Simulation summary

r2SCAN predicts that Sc2NiIr (P4/mmm) has a 3d-projected local density of states at the Fermi level per eV per scandium atom of 0.37, a 3d-projected local density of states at the Fermi level per eV per nickel atom of 0.49 and a 5d-projected local density of states at the Fermi level per eV per iridium atom of 0.27.
r2SCAN gives Ni4RhGa5 (P4/mmm, no. 123) a mean net atomic charge of Ni from Bader analysis of -0.34 e, a mean net atomic charge of Rh from Bader analysis of -0.68 e and a mean net atomic charge of Ga from Bader analysis of 0.41 e.
r2SCAN+rVV10 gives Ba8NiPd2 (C2/m, no. 12) a closest Pd–Pd contact distance of 2.85 Å, a first-neighbor distance r(Ba–Ni) of 2.96 Å and a first-neighbor distance r(Ba–Pd) of 3.10 Å.
r2SCAN predicts that Ti3Ni (Pm-3n, no. 223) has an elastic stiffness constant C11 of 231 GPa, an elastic stiffness constant C12 of 93.0 GPa and an elastic stiffness constant C44 of 26.6 GPa.
r2SCAN predicts that Ca2Ni4InAs3 (P-4m2, no. 115) has an imaginary part of the interband dielectric function at 0.5 eV of 49, an imaginary part of the interband dielectric function at 0.75 eV of 31, an imaginary part of the interband dielectric function at 1 eV of 24, an imaginary part of the interband dielectric function at 1.25 eV of 17, an imaginary part of the interband dielectric function at 1.5 eV of 14 and an imaginary part of the interband dielectric function at 2 eV of 11.
r2SCAN predicts that Bi12GaO20 (I23, no. 197) has a V/N of 15.7 Å3/atom.
r2SCAN+rVV10 shifted to the HSE06 gap gives K2NaBAs2 (C2/m) a refractive index nb at 589 nm of 2.13, a refractive index at 589 nm normal to the ab plane of 2.69 and a refractive index along the a axis at 589 nm of 2.94.
r2SCAN shifted to the HSE06 gap gives In6IrO12 (R-3, no. 148) a n⊥c (λ = 589 nm) of 3.09 and a refractive index along the c axis at 589 nm of 2.74.
r2SCAN+U predicts that RbUTiO5 (C2/c, no. 15) has a first-neighbor distance r(Ti–O) of 1.82 Å, a first-neighbor distance r(U–O) of 2.10 Å and a first-neighbor distance r(Rb–O) of 2.72 Å.
r2SCAN gives Nd2Al3Ge4 (Cmce, no. 64) an average volume of neodymium atoms by Bader partitioning of 20.1 Å^3, an average volume of aluminum atoms by Bader partitioning of 10.3 Å^3 and an average volume of germanium atoms by Bader partitioning of 27.6 Å^3.
r2SCAN predicts that Mn4Ni2GeSi (P-4m2, no. 115) has an electronic density of states at the Fermi level N(EF) of 0.44 per eV per atom.
r2SCAN+rVV10 predicts that AgBi2SbS6 (R3, no. 146) has an electron mass m* in the basal (ab) plane of 1.9 mₑ and an effective electron mass in the c direction of 2.6 mₑ.
r2SCAN+rVV10 gives UOBr (R-3m) a magnetization M of 0.00 Bohr magnetons per atom.
r2SCAN predicts that SrCaCd2F8 (I-4m2) has a formation enthalpy of -3.35 eV per atom.
r2SCAN+U predicts that La4Ni3FeO12 (P-1, no. 2) has a plasma energy of 2.25 eV, a root-mean-square Fermi velocity of 4.56 ×10⁵ m/s, a product of resistivity and mean free path of 46.6 ×10⁻¹⁶ Ω m², a lowest Drude plasma frequency of 1.71 eV, a largest intraband plasma frequency of 2.58 eV and a figure of merit ρλ along the optimal transport axis of 38.3 ×10⁻¹⁶ Ω m².
r2SCAN predicts that La2Pd3PtZn4 (P-4m2, no. 115) has a formation enthalpy of -0.72 eV per atom.